Calculated properties

| Crystal | Space group | Method | Lowest optical phonon frequency at Γ (imaginary shown as negative) [1/cm] |
|---|---|---|---|
| CdMnSSe | Cm | SevenNet-0 (machine-learned potential) | 33.94 |